amorphous InGaZnO<sub>4</sub> (a-InGaZnO<sub>4</sub>), O atom (bonded to 2 In, 1 Ga and 1 Zn; 3.93 Å from the defect) at an O vacancy (charge 0; the missing O was bonded to 1 In and 2 Ga; nearest metals Ga at 1.6 Å, Ga at 1.8 Å, In at 2.3 Å, Zn at 2.9 Å and Zn at 3.0 Å)
functional: HSE06 on r2SCAN geometries
remark: such values missed their lab check; a learned potential made the glass
C_Q(¹⁷O): 4.80 MHz